Simulation summary

GGA-PBEsol gives Ca2CoPt3 (space group C2/m) a v_t (polycrystal) of 2.392 km s⁻¹ and a θ_D from elastic constants of 306.9 K.
HSE06 gives HfPt2Ni (space group I4/mmm) an E_f of -0.98 eV atom⁻¹.
rev-vdW-DF2 predicts that CrSCl (space group Pmmn) has an electron band mass of 0.39 m_e.
GGA-PBEsol gives Np2Ni2In (space group P4/mbm) (uniaxial strain ε = +1.2% along [110]) (remark: not the ground state) an electronic density of states near the Fermi level (within about 0.2 eV) of 3.144 states/eV per atom, a DOS spin polarization near E_F of 77.89 %, a highest spin magnetic moment among all atomic sites of 3.154 μB, a ΔE vs. the undeformed cell of 0.622 meV per atom and a uniaxial stress (tension positive) of 0.737 GPa.
MS-B86bl gives Sr2PtZn3Ga4 (space group P-4m2) an E_f of -0.46 eV atom⁻¹.
GGA-PBEsol gives Ta3PdIr2 (space group P4/mmm) a lowest zone-center optical phonon frequency (negative if imaginary) of 67.28 cm^-1.
r²SCAN predicts that In3Al5PAs7 (space group Pm) has a directional harmonic mean hole mass ⟨1/m_h*⟩⁻¹ of 0.239 m_e and a median energy of optical excitations of 4.560 eV.
r²SCAN gives CS14 (space group R-3m) a directional harmonic mean hole mass ⟨1/m_h*⟩⁻¹ of 2.951 m_e.
rev-vdW-DF2 predicts that MoReS2Te2 (space group P-6m2) has an electronic density of states near the Fermi level (within about 0.2 eV) of 0.332 states/eV per atom.
PET-OMat-S (machine-learned potential) predicts that Pt3Ni5 (space group P4/mmm) has a G_VRH of 85.95 GPa, a Young's modulus E in the Hill approximation of 226.9 GPa, a single-crystal elastic constant C11 of 341.5 GPa, a single-crystal elastic constant C12 of 138.0 GPa, a single-crystal elastic constant C13 of 173.6 GPa and a single-crystal elastic constant C33 of 246.9 GPa.
HSE06 gives Sn4Pb2STe5 (space group P3m1) a theoretical band-gap energy of 0.43 eV.
rev-vdW-DF2 predicts that TeCl4 (space group I4_1/amd) (remark: doubtful) has a directional harmonic mean hole mass ⟨1/m_h*⟩⁻¹ of 2.772 m_e.
GGA-PBEsol gives TaNb3Mo3Al (space group R3) (-0.75% (11-20) biaxial strain) a mean atomic volume of 16.3 Å³ per atom.
GGA-PBEsol gives HfNiGe (space group P4/nmm) (on the lattice of TaNiGe) an electronic density of states near the Fermi level (within about 0.2 eV) of 0.502 states/eV per atom.
r²SCAN+rVV10 gives TiMoS2Se2 (space group P3m1) (uniaxial strain ε = +1.5% along [11-20]) an electronic density of states near the Fermi level (within about 0.2 eV) of 0.254 states/eV per atom.
PET-MAD-S 1.6 (machine-learned potential) gives TiNb2Mo3 (space group Cmmm) a mean atomic volume of 16.6 Å³ per atom.
HSE06 gives CsKCu2C4 (space group P4/mmm) (+0.5% (001) biaxial strain) a theoretical band-gap energy of 3.08 eV.
r²SCAN predicts that BeHg3S4 (space group P-43m) has an E_f of -0.41 eV atom⁻¹.
GW (G₀W₀@HSE06) predicts that cotunnite (PbCl2) (space group Pnma) (+1.5% shear strain between [010] and [100]) has a theoretical minimum vertical band gap of 5.813 eV. Experimentally, unstrained PbCl2 (orthorhombic, Pnma) has a band gap of 4.86 eV (5 K, from n=1 and n=2 excitons, assumed hydrogenic, exciton series).
GGA-PBEsol predicts that Sn2ZrPbO6 (space group P4mm) (at 5 gigapascals) (remark: doubtful) has a directional harmonic mean hole mass ⟨1/m_h*⟩⁻¹ of 0.679 m_e.
GGA-PBEsol gives MgAg2SnTe4 (space group Aem2) an E_f of -0.26 eV atom⁻¹.
rVV10 gives Pb2In2S3Po2 (space group P-3m1) a mean atomic volume of 29.3 Å³ per atom.
r²SCAN gives ZrTi2V (space group P4/mmm) a reflectivity at 589 nm of 51.90 %, a real refractive index (589 nm) of 2.837, an extinction coefficient at 589 nm of 2.978, a real refractive index (193 nm) of 0.900 and an extinction coefficient at 193 nm of 1.974.
PET-OMAD-S (machine-learned potential) predicts that MgCu4Sn-type MgLaNi4 (+3% (001) biaxial strain) has a mean atomic volume of 14.9 Å³ per atom.
GGA-PBEsol predicts that Mn7Sn (space group I4/mmm) (remark: not the ground state; doubtful) has an electronic density of states near the Fermi level (within about 0.2 eV) of 1.086 states/eV per atom, a DOS spin polarization near E_F of 15.37 %, a G_VRH of 92.27 GPa, a Young's modulus E in the Hill approximation of 234.4 GPa, a single-crystal elastic constant C11 of 233.6 GPa and a single-crystal elastic constant C12 of 136.8 GPa.
EAM (force field) gives W3MoCu2Co10 (space group P4/mmm) (at 7.5 GPa) a mean atomic volume of 11.9 Å³ per atom.
BEEF-vdW predicts that Co2InGe (space group Fm-3m) has a lowest zone-center optical phonon frequency (negative if imaginary) of 152.6 cm^-1.
HSE12 gives PbHgZn2Te4 (space group P3m1) a strong optical absorption onset E_onset at 10 μm⁻¹ of 2.052 eV, a reflectivity at 589 nm of 33.48 %, a real refractive index (589 nm) of 3.638, an extinction coefficient at 589 nm of 0.602, a real refractive index (193 nm) of 1.718 and an extinction coefficient at 193 nm of 2.139.
r²SCAN gives Sc2OsPd (space group P4/mmm) (on the lattice of Sc2OsNi) (remark: doubtful) a mean Fermi velocity ⟨v_F⟩ of 5.930 10⁵ m/s.
rVV10 predicts that C4H6N4O3Se2 (space group P-1) (-2.4% (100) biaxial strain) has an electron band mass of 3.52 m_e.
PET-OMat-S (machine-learned potential) predicts that Ba2CaSb2 (space group P-3m1) has an E_f of -0.94 eV atom⁻¹.
HSE06 gives Mg2Zn3S2Te3 (space group R3m) (uniaxial strain ε = -1% along [1-100]) a theoretical band-gap energy of 1.58 eV.